SrYAgSTe2 [Cmcm]
functional: HSE06
E_f: -1.54 eV per atom

Co5Ir7 [Cmmm]
functional: GGA-PBEsol
K0: 307 GPa